Simulation summary

| crystal | symmetry | case | theory | remark | result |
|---|---|---|---|---|---|
| amorphous indium gallium oxide with an atomic In:Ga ratio of 1:5 | - | O atom (neighbours Ga at 1.89 Å (which has 5 O), Ga at 1.95 Å (6 O), Ga at 2.02 Å (5 O)), defect-free, melt-quenched sample 8 | LAK ΔSCF on r²SCAN geometries | not checked against measurements; a learned potential made the glass | O 1s core-level shift (CLS) from the mean O binding energy in the pristine film -0.30 eV |
| SiO2/4H-SiC(1-100) | - | O atom (bonded to 1 C at 1.34 Å and 1 Si at 1.64 Å with an angle of 139°; bonded to the added C; 1.3 Å into the amorphous SiO2 from the interface) at interstitial C (charge -1; spin moment 1 μB; 1.2 Å into the amorphous SiO2 from the interface) in a stack | PBEsol ΔSCF on HSE06 geometries | atoms' shifts narrowly missed their lab check; one small model of the interface; the mean of any spin-split line | XPS binding-energy shift of O 1s from the same atom's defect-free value -0.11 eV |
| amorphous oxide with a metal composition of In:Ga:Zn = 2:3:1 | - | O atom (neighbours Ga at 1.83 Å (which has 4 O), In at 2.11 Å (6 O), In at 2.19 Å (6 O)), defect-free, melt-quenched sample 3 | r²SCAN ΔSCF | not checked against measurements; a learned potential made the glass | O 1s core-level shift (CLS) from the mean O binding energy in the pristine film -0.61 eV |
| bixbyite indium sesquioxide | Ia-3, no. 206 | In-site Mg complexed with In-site Ti (Mg_In–Ti_In), charge 0, on the In site with 6 O at 2.18 Å and the In site with 6 O at 2.13 to 2.23 Å, atom: O with 1 Ti at 2.06 Å, 2 In at 2.13 to 2.20 Å and 1 Mg at 2.15 Å, 2.1 Å from the defect | PBEsol ΔSCF on r²SCAN geometries | such values missed their lab check | O 1s core-level shift (CLS) referenced to the ideal bulk crystal -0.24 eV |
| α-aluminium oxide | - | Ir in an interstitial position (Ir_i), charge +1, atom: O with 4 Al at 1.85 to 2.40 Å and 1 Ir at 2.01 Å, 2.0 Å from the defect | HSE06 ΔSCF on r²SCAN geometries | such values missed their lab check | O 1s core-level shift (CLS) referenced to the ideal bulk crystal 0.66 eV |
| amorphous Ta2O5 with 4.7 OH groups/nm² | - | O atom (in C8H20N2OTa; bonded to H and Ta) of the adsorbed product of the step O-Ta(NtBu)(NEt2)2* + H2O → O-Ta(NtBu)(NEt2)(OH)* + HNEt2 (earlier: Ta(NtBu)(NEt2)3 binds at O-H and loses NEt2 as HNEt2), adsorption density 0.79 nm⁻² | HSE06 ΔSCF on r²SCAN+rVV10 geometries | not checked against measurements; one small patch, and a learned potential made the glass; the surface is metastable, as it has a lower form; the product may have lower forms | O 1s binding energy shift relative to O bonded to 2 H in gas-phase H2O -2.94 eV |
| bare bixbyite Y2O3(111) | - | O atom (in C5HF6O2; bonded to C, and to 2 Y of the surface) of reacted hexafluoroacetylacetone (enol) (split into C5HF6O2 (on Y) and H (on O)), coverage 0.52 per nm² | HSE06 ΔSCF on r²SCAN+rVV10 geometries | not checked against measurements; other products may be lower; less sure, as electrons probably drifted into a level that the hole pulls down | O 1s XPS binding-energy shift relative to O bonded to C in gaseous 1,1,1,5,5,5-hexafluoro-2,4-pentanedione -1.48 eV |
| amorphous indium zinc oxide with an atomic In:Zn ratio of 1:5 | - | O atom (neighbours Zn at 1.91 Å (which has 4 O), Zn at 1.92 Å (4 O), Zn at 1.95 Å (3 O), Zn at 2.01 Å (4 O); 2.63 Å from the defect) at an O vacancy holding one H (charge +1; as H on metal; the missing O was bonded to 4 Zn; nearest metals Zn at 1.9 Å, Zn at 2.0 Å, Zn at 2.0 Å, Zn at 2.6 Å and In at 3.0 Å) | HSE06 ΔSCF on r²SCAN geometries | not checked against measurements; a learned potential made the glass; without the cell's charged background, about 0.2 eV higher per unit of positive charge | O 1s core-level shift (CLS) from the mean O binding energy in the pristine film 0.35 eV |